Computed values

formula  system  theory  remark  net per-cycle W growth at 400 °C [atoms/nm²]
W growth on W(110) by thermal ALD, half-cycle A: WOCl4, half-cycle B: CH3CH2OH  doses: 10 Pa for 2 s then 100 Pa for 10 s, with 5 s purges  a mean-field microkinetic model on rev-vdW-DF2 (worse than guessing on published processes)  this model missed its lab check; no growth of W, with solid WC favoured; that may be false, as this functional puts deposition too far uphill  0.00